According to PBE, I1 In1 O3 (P6_322, No. 182) (same cell size and shape as LiIO3) has an electronic density of states near the Fermi level (within about 0.2 eV) of 0.292 states/eV per atom.

At the PBEsol level, scandium orthotantalate (Cmmm, No. 65) (+1.6% (001) biaxial strain, out-of-plane dimension fixed) shows a mean nearest-neighbour (NN) spacing of 2.014 Å, a minimum distance from Sc to its nearest neighbors of 2.094 Å and a longest Sc–X distance (X = first-shell neighbor) of 2.190 Å.

At the PBEsol level, TaTi2Si3C6 (P3m1) shows an E_f of -0.11 eV per atom.

At the PW91 level, L12 YIn3 shows an electronic density of states near the Fermi level (within about 0.2 eV) of 0.458 states/eV per atom, a Voigt–Reuss–Hill shear modulus of 23.71 GPa, a Young's modulus (Voigt–Reuss–Hill average) of 62.11 GPa, a C11 of 84.54 GPa, a C12 of 39.42 GPa and a C44 of 24.51 GPa.

According to AM05, strontium hafnium selenide (P4mm, No. 99) (remark: doubtful: the gap is so narrow that the bands may be inverted) has a hole effective mass (harmonic mean over directions) of 0.616 m_0.

According to PBE+D3(BJ), Re1 Se4 W1 (P-6m2, No. 187) (under 1 GPa pressure) has a lattice parameter a of 3.252 Å, a c-axis length of 12.58 Å, a ρ of 9.886 g/cc, a mean nearest-neighbour (NN) spacing of 2.528 Å, a minimum distance from Re to its nearest neighbors of 2.524 Å and a longest Re–X distance (X = first-shell neighbor) of 2.524 Å.

According to LDA, Al4 Ba1 (I4/mmm, No. 139) has an electronic density of states near the Fermi level (within about 0.2 eV) of 0.271 states/eV per atom.

At the PBEsol level, In1 Pd5 (Pmm2, No. 25) (same cell size and shape as Ag5In) shows a mean nearest-neighbour (NN) spacing of 2.805 Å and a mean Pd-site bond distance (CN = 12) of 2.903 Å.

At the PBEsol level, Pb2TeS (P4/mmm) (at 1 GPa) shows a lattice parameter a of 4.356 Å, a c-axis length of 6.166 Å, a ρ of 8.149 g/cc, a mean nearest-neighbour (NN) spacing of 3.080 Å and a mean Pb-site bond distance (CN = 6) of 3.081 Å.

According to MACE-MPA-0 (machine-learned potential), α-cristobalite germanium oxide (+1.6% (110) biaxial strain, out-of-plane dimension fixed) has an energy relative to the unstrained structure of 1.133 meV atom⁻¹ and a mean biaxial stress (tension positive) of 0.710 GPa.

According to r²SCAN, TiSiO4 (P2) (-1.5% biaxial strain in the (001) plane) (remark: doubtful) has a hole effective mass (harmonic mean over directions) of 2.377 m_0.

According to PBE, Ga5 In5 La2 Ni1 (I-4m2, No. 119) has a lattice parameter a of 4.611 Å, a c-axis length of 29.14 Å, a ρ of 6.749 g/cc and a mean nearest-neighbour (NN) spacing of 2.775 Å.

At the PBE level, Hf1 O8 Sn2 Zr1 (Pm, No. 6) (same cell size and shape as HfZrTi2O8) shows a computed electronic band gap of 2.70 eV.

At the PET-OMat-S (machine-learned potential) level, ordered Ge0.5Si2.5N4 (Pm, No. 6) (+1.5% (001) biaxial strain, out-of-plane dimension fixed) shows an energy relative to the unstrained structure of 7.725 meV atom⁻¹ and a mean biaxial stress (tension positive) of 7.340 GPa.

According to r²SCAN, Mg1 O6 Sr2 Te1 (P4/mmm, No. 123) (under 2 GPa pressure) has a computed electronic band gap of 0.00 eV.

At the MS2 level, alpha-GeSe (Pnma) (-3% uniaxial strain along [001]) shows a hole effective mass (harmonic mean over directions) of 0.281 m_0.